First-principles data

According to WC, Mg2InVO6 (space group Cc, No. 9) has a calculated smallest direct gap of 2.195 eV.